{"compound": "reaction Ru(PhEt)(chd)* + O* → Ru(cyclo[CH2CHCHCHCHCH])(PhEt)* + OH* on Ru(0001) precovered with 7.5 O per nm²", "system": "1.59 nm² cell, PhEt: ethylbenzene, chd: 1,3-cyclohexadiene", "method": "harmonic transition-state theory on optB88-vdW//rev-vdW-DF2", "remark": "the same calculation in rev-vdW-DF2 missed its lab check on clean surfaces' barriers; may be too fast, as any rise to the separated fragments isn't counted", "200 °C forward rate constant per site at unit coverages, log10(k/s⁻¹)": 5.8, "300 °C forward rate constant per site at unit coverages, log10(k/s⁻¹)": 7.1, "400 °C forward rate constant per site at unit coverages, log10(k/s⁻¹)": 8.0}
{"compound": "the reaction Rh(hfac)(CO)2* + O* → Rh(CO)2* + CF3C(O)2CHC(CF3)O* on Rh(211)", "system": "hfac: hexafluoroacetylacetonate", "method": "harmonic transition-state theory on RPBE//rev-vdW-DF2", "remark": "the path may rise further; the barrier may be too low, as DFT didn't follow the whole path; a much lower path may exist; only an estimate, as no saddle converged", "200 °C forward rate constant per site at unit coverages, log10(k/s⁻¹)": -2.9, "300 °C forward rate constant per site at unit coverages, log10(k/s⁻¹)": -0.3, "400 °C forward rate constant per site at unit coverages, log10(k/s⁻¹)": 1.5, "log10 of the reverse rate coefficient in s⁻¹ per surface site at 300 °C, for unit coverages of the reacting species": 10.4}
{"compound": "reaction MoHCp(CO)* → MoH(Cp)* + CO* on Mo(110)", "method": "harmonic transition-state theory on RPBE//rev-vdW-DF2", "remark": "only an estimate, as no saddle converged; further bonds break past the saddle", "lg(k_fwd/s⁻¹) at 200 °C": 3.6, "lg(k_fwd/s⁻¹) at 300 °C": 5.4, "lg(k_fwd/s⁻¹) at 400 °C": 6.6, "log10 of the reverse rate coefficient in s⁻¹ per surface site at 300 °C, for unit coverages of the reacting species": 13.1}
{"compound": "reaction Ir(MeCp)(chd)* → Ir(chd)* + (MeCp)* on Ir(111) precovered with 3.7 NH per nm²", "system": "1.61 nm² cell, chd: 1,3-cyclohexadiene", "method": "harmonic transition-state theory on r2SCAN+rVV10//rev-vdW-DF2", "remark": "the same calculation in rev-vdW-DF2 missed its lab check on clean surfaces' barriers; the search may have missed a lower arrangement of the layer; DFT didn't follow the whole path; may be too fast, as any rise to the separated fragments isn't counted", "lg(k_fwd/s⁻¹) at 200 °C": 3.4, "lg(k_fwd/s⁻¹) at 300 °C": 5.1, "lg(k_fwd/s⁻¹) at 400 °C": 6.2}
{"compound": "formation of CH3CH(CH3)CH3* and TiF3* from Ti(CH3CH(CH2)CH3)F3* and H* on the Al termination of Al3Ti(110)", "method": "harmonic transition-state theory on rev-vdW-DF2", "remark": "this method missed its lab check on barriers", "200 °C forward rate constant per site at unit coverages, log10(k/s⁻¹)": 5.3, "300 °C forward rate constant per site at unit coverages, log10(k/s⁻¹)": 6.7, "400 °C forward rate constant per site at unit coverages, log10(k/s⁻¹)": 7.8, "log10 of the reverse rate coefficient in s⁻¹ per surface site at 300 °C, for unit coverages of the reacting species": 6.0}
{"compound": "dissociation of adsorbed AlFI into adsorbed AlF and an adsorbed I atom on Al-terminated γ-TiAl(110)", "method": "harmonic transition-state theory on optB88-vdW//rev-vdW-DF2", "remark": "the same calculation in rev-vdW-DF2 missed its lab check on barriers", "lg(k_fwd/s⁻¹) at 200 °C": 9.7, "lg(k_fwd/s⁻¹) at 300 °C": 10.3, "lg(k_fwd/s⁻¹) at 400 °C": 10.7, "log10 of the reverse rate coefficient in s⁻¹ per surface site at 300 °C, for unit coverages of the reacting species": 11.9}